We ran PET-OMat-S+D3(BJ) (machine-learned potential) on a neutral Te antisite on the S site (TeS) (site 1 of 2) in Mo<sub>2</sub>S<sub>2</sub>SeTe (P-6m2) (36-atom host supercell, chemical potentials taken from the elemental phases) and found that its defect formation energy is 0.97 eV.
We ran r²SCAN on Cs<sub>4</sub>Pd<sub>2</sub>TeSe<sub>3</sub> (Pm) and found that its Debye temperature from elastic constants is 141.8 K.
We ran v2-sregTM on the platinum gallium silicide Pt<sub>2</sub>GaSi (P2<sub>1</sub>/m) and found that its D(E) averaged from about 0.4 eV below to about 0.4 eV above E<sub>F</sub> is 0.234 states/eV per atom.
When Ge substituting for Sb (site 2 of 2) in GaAl3P2Sb2 (Cm) (1 in 12) is calculated with r2SCAN+rVV10+SOC, the theoretical widest DOS gap near the Fermi level E<sub>F</sub> is 0.720 eV and the theoretical energy separation between the highest filled and lowest empty states is 0.000 eV.